At the PBE level, magnesium lead oxide (MgPbO₃) [R3c] (remark: doubtful) shows a hole eff. mass (directional harmonic avg.) of 1.974 m_e.
According to PBE, ordered ScTa₀.₅Nb₀.₅O₄ [P2] (strained +4.5% in shear between [010] and [100]) (remark: doubtful) has a hole eff. mass (directional harmonic avg.) of 3.586 m_e.
At the PBE level, hafnium oxide (HfO₂) [C2/m] (under biaxial strain of -0.8% in the (100) plane) (remark: doubtful) shows a hole eff. mass (directional harmonic avg.) of 3.749 m_e.
At the r2SCAN level, lanthanum yttrium aluminum oxide (LaYAl₂O₆) [I4̄2m] (uniaxial ε_[001] = -4.5%, ε_⊥ = 0) (remark: doubtful) shows a hole eff. mass (directional harmonic avg.) of 1.869 m_e.
At the r2SCAN level, Cd2HfSnO6 [C2/m] shows a hole eff. mass (directional harmonic avg.) of 2.010 m_e.
According to LDA, clinopyroxene MgGeO₃ [C2/c] (+2.4% [001] uniaxial strain) has a hole eff. mass (directional harmonic avg.) of 1.971 m_e, an energy difference ΔE with respect to the unstrained lattice of 3.882 meV/atom and a uniaxial stress (tension positive) of 4.895 GPa.
According to revPBE+D3(BJ), wurtzite AlN (+3% [112̄0] uniaxial strain) has a hole eff. mass (directional harmonic avg.) of 0.624 m_e, an energy difference ΔE with respect to the unstrained lattice of 8.488 meV/atom and a uniaxial stress (tension positive) of 8.697 GPa.
According to TPSS, SnPbSi2O8 [Pm] has a hole eff. mass (directional harmonic avg.) of 2.465 m_e.
According to PBEsol, baddeleyite-type NbNO [P2₁/c] (remark: doubtful) has a hole eff. mass (directional harmonic avg.) of 1.194 m_e.
At the r2SCAN level, barium hafnium lead oxide (Ba₂HfPbO₆) [I4/m] (remark: doubtful) shows a hole eff. mass (directional harmonic avg.) of 2.593 m_e.
According to LDA, GaAlB2N4 [P-6m2] (at 4 GPa) has a hole eff. mass (directional harmonic avg.) of 0.548 m_e.
At the optB88-vdW level, ordered W₀.₅Mo₀.₅Te₂ [P6̄m2] (under biaxial strain of +0.5% in the (0001) plane) shows a hole eff. mass (directional harmonic avg.) of 1.263 m_e, an energy difference ΔE with respect to the unstrained lattice of 0.623 meV/atom and a mean in-plane stress (negative in compression) of 0.716 GPa.